DFT results

[ωB97X-D3(BJ)] gaseous AuI2⁺, triplet, cation of: gold diiodide (remark: a ground state's spin is unsure): zero-point energy correction = 0.028 eV
[CCSD(T)//ωB97X-D3(BJ)] protolytic elimination of H2 from SiH2I2 + HCOOH to form SiHI2OCHO in the gas phase (remark: the same calculation in ωB97M-V missed its lab check on activation energies; its basis overbinds saddles with such heavy atoms, so the barrier is probably too low): enthalpy of activation at 298 K (singlet pathway, from separated reactants) = 93.2 kJ mol⁻¹
[r2SCAN+rVV10//rev-vdW-DF2] bond cleavage in MoO(NH)Cl3* yielding MoONCl3* and H* on the Mo/N-terminated (001) facet of β-phase Mo2N (remark: the same calculation in rev-vdW-DF2 missed its lab check; a much lower path may exist): activation energy from the adsorbed reactant = 1.96 eV
[r2SCAN+rVV10//rev-vdW-DF2] reaction HI* + Br* → HBr* + I* on Mo(110) (remark: the same calculation in rev-vdW-DF2 missed its lab check): activation energy relative to the separately adsorbed reactants = 0.21 eV
[transition-state theory on RPBE//r2SCAN+rVV10] hydroxylated α-Al2O3(0001) surface (15.3 bridging OH nm⁻²), reaction O-H* + O-AlMe2* → (O)2AlMe* + CH4 (later ligand exchange; following O-H* + AlMe3 → O-AlMe2* + CH4; the grafted Al is bonded to one O and one OH of the surface), 1.37 nm² supercell (remark: r2SCAN+rVV10 missed its lab check on barriers): common logarithm of the reaction rate constant over the barrier (s⁻¹) at T = 100 °C = 4.2, common logarithm of the reaction rate constant over the barrier (s⁻¹) at T = 200 °C = 6.1, common logarithm of the reaction rate constant over the barrier (s⁻¹) at T = 300 °C = 7.3, common logarithm of the reaction rate constant over the barrier (s⁻¹) at T = 400 °C = 8.2
[r2SCAN] diffusion of the Si self-interstitial along the coincidence interface of Si-terminated CoSi2(111) with bcc Ta(110), coincidence lattice with 5:8 surface cells, θ = 24.7°, ε(Ta) = 0.5%, -1.5% (remark: this method missed its lab check; an idealized interface; metastable, as the host can rebuild around the defect; the defect's lowest form includes an antisite, and might come apart): defect segregation energy with respect to bulk CoSi2 (negative = bound) = -0.22 eV
[a collision-limit estimate on CCSD(T)//PBE0-D3(BJ)] gas-phase reaction InMeCl2 → InCl2 + Me (remark: not checked against measurements): log10 of the upper limit to the high-pressure-limit rate constant (s⁻¹) at 200 °C = -10.9, log10 of the upper limit to the high-pressure-limit rate constant (s⁻¹) at 300 °C = -5.8, log10 of the upper limit to the high-pressure-limit rate constant (s⁻¹) at 400 °C = -2.2
[a collision-limit estimate on ωB97M(2)//PBE0-D3(BJ)] the gas-phase reaction Zr(iPr)4 → Zr(iPr)3 + iPr (remark: not checked against measurements): log10 of the upper limit to the high-pressure-limit rate constant (s⁻¹) at 200 °C = -10.8, log10 of the upper limit to the high-pressure-limit rate constant (s⁻¹) at 300 °C = -5.5, log10 of the upper limit to the high-pressure-limit rate constant (s⁻¹) at 400 °C = -1.8
[a collision-limit estimate on r2SCAN-D4//PBE0-D3(BJ)] gas-phase reaction Ru(tBu-amd)2(CO)2 → Ru(tBu-amd)(CO)2 + tBu-amd, tBu-amd: N,N'-di-tert-butylacetamidinato (remark: not checked against measurements): log10 of the upper limit to the high-pressure-limit rate constant (s⁻¹) at 200 °C = -9.4, log10 of the upper limit to the high-pressure-limit rate constant (s⁻¹) at 300 °C = -3.7, log10 of the upper limit to the high-pressure-limit rate constant (s⁻¹) at 400 °C = 0.4
[scalar-relativistic r2SCAN] an isolated pair of neutral Zn and I atoms, lowest electronic state found, head-on collision, by centre-of-mass energy (remark: not checked against measurements): distance of closest approach r0 at E = 1 eV = 1.941 Å, distance of closest approach r0 at E = 3 eV = 1.831 Å, distance of closest approach r0 at E = 10 eV = 1.628 Å, distance of closest approach r0 at E = 30 eV = 1.390 Å, distance of closest approach r0 at E = 100 eV = 1.114 Å, distance of closest approach r0 at E = 300 eV = 0.884 Å
[PBEsol] Si-substituted brookite TiO2 (1 Si replacing Ti per 16 formula units), at zero stress (remark: the same calculation in r2SCAN+rVV10 missed its lab check; these methods wrongly put other TiO2 phases below rutile; the brookite cell's phonons weren't tested): ΔE vs. rutile = -34.5 meV per formula unit
[LDA] perovskite phase of SrTiO3, (001) film at +3% biaxial strain, space group Ima2, pseudocubic axes a ≤ b (remark: not checked against measurements; the cell is polar, so this may be a frozen ferroelectric's response; omits the quantum motion that keeps real SrTiO3 non-polar): ionic dipole moment per unit volume from formal charges = 29.2 μC/cm2